Computed values

| compound | system | theory | remark | result |
|---|---|---|---|---|
| one nitrogen atom introduced into the amorphous W2C structure | mean over cells | r2SCAN meta-GGA | not checked against measurements; the chain of hops may not join up in DFT; a learned potential made the glass | ZPE correction to E_perm from N2 gas 0.00 eV |
| one bromine atom introduced into the amorphous Ti35Si22N43 structure | mean over cells | r2SCAN meta-GGA | not checked against measurements; a saddle's energy may be too low, if the glass itself settled; leaves out a cell with no converged saddle; a learned potential made the glass | ZPE correction to E_perm from Br2 gas 0.02 eV |